Calculated properties

## C6H10ClNO in C2/c
HSE06 hybrid DFT results
theoretical min. direct gap: 5.64 eV
theoretical band gap including spin-orbit coupling: 5.50 eV

## KBi(C2O4)2·5H2O in Fdd2
HSE06 hybrid DFT results
theoretical min. direct gap: 4.24 eV
theoretical band gap including spin-orbit coupling: 4.11 eV
theoretical lowest direct energy gap with spin–orbit effects: 4.11 eV

## Ho2CF2 in P-3m1
GW (G0W0 from r2SCAN) results
remark: 4f levels left out
theoretical min. direct gap: 2.37 eV
Z factor at the valence band edge: 0.75
quasiparticle renormalization factor Z at the CBM: 0.79

## CsTl(NO3)2 in C2/c
r2SCAN meta-GGA results
theoretical min. direct gap: 3.91 eV
theoretical band gap including spin-orbit coupling: 3.81 eV

## BaNi3V2O8(OH)2 in R-3m
HSE06 hybrid DFT results
theoretical min. direct gap: 3.85 eV

## KLiNpCl6 in P-31c
HSE06 hybrid DFT results
theoretical min. direct gap: 3.70 eV

## Li2Y2US6 in C2/m
HSE06 hybrid DFT results
theoretical min. direct gap: 2.75 eV

## Ag5PTe4Br2 in Amm2
r2SCAN+rVV10 results
theoretical min. direct gap: 0.94 eV
theoretical band gap including spin-orbit coupling: 0.76 eV